Calculated properties

Formula & Symmetry & System & Theory & Remark & Result \\
\hline
monoclinic Ag$_{2}$In$_{3}$ & C2/m, #12 & - & TM & - & DOS within ~0.2 eV of E$_{F}$ 0.364 states/eV per atom \\
trigonal In$_{2}$GaPSb$_{2}$ & P3m1, #156 & - & MACE-MPA-0 (machine-learned potential) & - & heat of formation -0.14 eV atom⁻¹ \\
D022 NbAl3 & I4/mmm & As substituting for Al (site 1 of 2), 1 in 27 & PET-OMat-S (machine-learned potential) & - & substitution energy 0.96 eV \\
triclinic In$_{6}$Al$_{2}$N$_{5}$P$_{3}$ & P1, #1 & Co$_{\mathrm{Al}}$ center (next to 1 N), sublattice concentration 1/4 & BEEF-vdW & - & DOS within ~0.4 eV of E$_{F}$ 0.139 states/eV per atom \\
Ga2Al3O8 & C2/m & N substituting for O (site 1 of 3), 1 in 16 & DFT-r2SCAN & - & lattice parameter along the a axis 9.858 Å; cell length b 5.735 Å; cell length c 4.865 Å; average bond length at the dopant site (4 nearest neighbors) 1.988 Å; change in cell volume per atom 1.137 % \\
monoclinic BSF & P2$_{1}$/m, #11 & S$_{\mathrm{i}}^{×}$ center, 24-atom cell, μ$_{i}$ = μ$_{i}$(pure element) & DFT (LDA) & doubtful: it includes the strain energy of another functional's geometry & energy of formation 1.34 eV \\
hexagonal Ca$_{5}$Sb$_{3}$ & P6$_{3}$/mcm, #193 & Bi$_{\mathrm{Sb}}$ center, sublattice concentration 1/12 & DFT-r2SCAN & - & DOS within ~0.4 eV of E$_{F}$ 0.262 states/eV per atom \\
trigonal SbSeCl & P3m1, #156 & nanosheet, 1 layer thick & HSE06+D3(BJ) & doubtful & E$_{vac}$ − E$_{CBM}$ 4.29 eV \\
In3GaAs3Sb & R3m & - & r2SCAN+rVV10 & - & calculated highest occupied to lowest unoccupied eigenvalue gap 0.090 eV \\
triclinic FeGe$_{3}$ & P$\bar{1}$, #2 & V$_{\mathrm{Ge}}^{×}$ center (site 3 of 3), Fe-rich limit, 32-atom supercell & BEEF-vdW & doubtful: it includes the strain energy of another functional's geometry & energy of formation 1.25 eV \\
orthorhombic Pb$_{3}$SeTe$_{2}$ & Pmmn, #59 & (010) surface plane, 12.7 Å thick film & DFT-r2SCAN & - & E$_{vac}$ − E$_{CBM}$ 3.36 eV \\
cubic YScInAl & F$\bar{4}$3m, #216 & (110) surface plane, 12.5 Å thick film & rev-vdW-DF2 & - & DOS within ~0.2 eV of E$_{F}$ 0.730 states/eV per atom \\